Simulation summary

cubic carbon (Fd-3m, no. 227), N_C at the 90° Shockley partial, Burgers vector 1/6⟨112⟩, line along ⟨110⟩, glide plane (111), core structure: glide set, with the double-period reconstruction, one defect per 10.1 Å of line by r2SCAN meta-GGA (remark: not checked against measurements) -> charge transition level ε(+1/0) at the dislocation core, relative to the bulk VBM 0.98 eV, charge transition level ε(0/-1) at the dislocation core, relative to the bulk VBM 3.08 eV, charge transition level ε(+1/0) in the bulk, relative to the VBM 2.80 eV, charge transition level ε(0/-1) in the bulk, relative to the VBM 4.01 eV
cubic gallium(III) arsenide (F-43m, no. 216), vacancy on the As sublattice at the As core of the vacancy-type Frank partial, Burgers vector 1/3⟨111⟩, line along ⟨110⟩, fault plane (111), lowest core structure found, one defect per 16.0 Å of line by r2SCAN meta-GGA (remark: not checked against measurements) -> charge transition level ε(+1/-1) in the bulk, relative to the VBM 0.57 eV, charge transition level ε(-1/-3) in the bulk, relative to the VBM 0.81 eV
cubic aluminum antimonide (F-43m, no. 216), Sb on Al's site at the Sb core of the 30° Shockley partial, Burgers vector 1/6⟨112⟩, line along ⟨110⟩, glide plane (111), core structure: glide set, with its core atoms paired along the line, one defect per 17.5 Å of line by r2SCAN meta-GGA (remark: not checked against measurements) -> charge transition level ε(+2/+1) in the bulk, relative to the VBM 0.28 eV, charge transition level ε(+1/0) in the bulk, relative to the VBM 0.71 eV
hexagonal aluminum nitride (P6_3mc, no. 186), Fe_Al at the perfect basal screw dislocation, Burgers vector 1/3⟨11-20⟩, line along ⟨11-20⟩, core structure: shuffle set, in the middle of a six-membered ring, one defect per 12.4 Å of line by r2SCAN meta-GGA (remark: not checked against measurements) -> charge transition level ε(+1/0) at the dislocation core, relative to the bulk VBM 0.84 eV, charge transition level ε(0/-1) at the dislocation core, relative to the bulk VBM 2.36 eV, charge transition level ε(-1/-2) at the dislocation core, relative to the bulk VBM 4.36 eV, charge transition level ε(+1/0) in the bulk, relative to the VBM 0.37 eV, charge transition level ε(0/-1) in the bulk, relative to the VBM 3.09 eV
hexagonal gallium(III) nitride (P6_3mc, no. 186), As_N at the perfect basal screw dislocation, Burgers vector 1/3⟨11-20⟩, line along ⟨11-20⟩, core structure: shuffle set, in the middle of a six-membered ring, one defect per 12.7 Å of line by r2SCAN meta-GGA (remark: not checked against measurements) -> charge transition level ε(+2/0) at the dislocation core, relative to the bulk VBM 0.68 eV, charge transition level ε(+1/0) in the bulk, relative to the VBM 0.07 eV
cubic indium(III) phosphide (F-43m, no. 216), In substituting for P at the P core of a 30° Shockley partial, Burgers vector 1/6⟨112⟩, line along ⟨110⟩, glide plane (111), core structure: glide set, with its core atoms paired along the line, one defect per 16.7 Å of line by HSE06 on r2SCAN geometries (remark: not checked against measurements) -> charge transition level ε(-1/-2) in the bulk, relative to the VBM 1.29 eV
hexagonal zinc(II) oxide (P6_3mc, no. 186), Zn vacancy at the threading screw (c-type) dislocation, Burgers vector [0001], line along [0001], lowest core structure found, one defect per 10.4 Å of line by r2SCAN meta-GGA (remark: not checked against measurements) -> charge transition level ε(+1/0) at the dislocation core, relative to the bulk VBM 0.37 eV, charge transition level ε(0/-1) at the dislocation core, relative to the bulk VBM 0.95 eV, charge transition level ε(0/-1) in the bulk, relative to the VBM 0.21 eV, charge transition level ε(-1/-2) in the bulk, relative to the VBM 0.54 eV
cubic silicon (Fd-3m, no. 227), As on an interstitial site at the Shockley partial with a 30° angle between Burgers vector and dislocation line, Burgers vector 1/6⟨112⟩, line along ⟨110⟩, glide plane (111), core structure: glide set, with its core atoms paired along the line, one defect per 15.4 Å of line by r2SCAN meta-GGA (remark: not checked against measurements) -> charge transition level ε(0/-1) at the dislocation core, relative to the bulk VBM 0.46 eV, charge transition level ε(+3/0) in the bulk, relative to the VBM 0.16 eV, charge transition level ε(0/-1) in the bulk, relative to the VBM 0.51 eV
hexagonal silicon carbide (P6_3mc, no. 186), boron interstitial at the 90-degree C-core basal-plane Shockley partial, 4H polytype, Burgers vector 1/3⟨1-100⟩, line along ⟨11-20⟩, glide plane (0001), core structure: glide set, with the single-period reconstruction, one defect per 12.3 Å of line by r2SCAN meta-GGA (remark: not checked against measurements) -> charge transition level ε(+1/-1) at the dislocation core, relative to the bulk VBM 1.08 eV, charge transition level ε(+3/+2) in the bulk, relative to the VBM 0.56 eV, charge transition level ε(+2/+1) in the bulk, relative to the VBM 1.12 eV, charge transition level ε(+1/-1) in the bulk, relative to the VBM 2.16 eV
cubic gallium(III) phosphide (F-43m, no. 216), V_Ga at the Ga core of the 30° Shockley partial dislocation, Burgers vector 1/6⟨112⟩, line along ⟨110⟩, glide plane (111), core structure: glide set, with its core atoms paired along the line, one defect per 15.4 Å of line by r2SCAN meta-GGA (remark: not checked against measurements) -> charge transition level ε(+3/+1) in the bulk, relative to the VBM 0.11 eV, charge transition level ε(+1/-2) in the bulk, relative to the VBM 0.65 eV, charge transition level ε(-2/-3) in the bulk, relative to the VBM 0.90 eV
CdTe (F-43m), In on Cd's site at the Cd core of the 30° Shockley partial, Burgers vector 1/6⟨112⟩, line along ⟨110⟩, glide plane (111), core structure: glide set, unreconstructed, one defect per 18.5 Å of line by r2SCAN meta-GGA (remark: not checked against measurements; includes the potential of a charged line, which depends on the cell) -> charge transition level ε(+1/-1) at the dislocation core, relative to the bulk VBM 0.52 eV
cubic aluminum arsenide (F-43m, no. 216), As substituting for Al at the Al core of a 90° Shockley partial, Burgers vector 1/6⟨112⟩, line along ⟨110⟩, glide plane (111), core structure: glide set, with the double-period reconstruction, one defect per 16.1 Å of line by HSE06 on r2SCAN geometries (remark: not checked against measurements; includes the potential of a charged line, which depends on the cell) -> charge transition level ε(+2/+1) at the dislocation core, relative to the bulk VBM 1.21 eV, charge transition level ε(+1/0) at the dislocation core, relative to the bulk VBM 1.52 eV